clean Ni(111), ordered monolayer of the alkyne C20H38 (R-C≡CH → RCC* + ½ H2, R = octadecyl), molecules packed at 3.85 per nm², 1 to a cell | rev-vdW-DF2 (remark: this kind of calculation missed its lab check; such tilts were far too large) | θ_tilt of the chains (vs surface normal) 46 °
clean Ru(10-10), ordered monolayer of the thiol C12H26S (R-SH → RS* + ½ H2, R = dodecyl), molecules packed at 4.36 per nm², 1 to a cell | rev-vdW-DF2 (remark: this kind of calculation missed its lab check; such tilts were far too large) | θ_tilt of the chains (vs surface normal) 40 °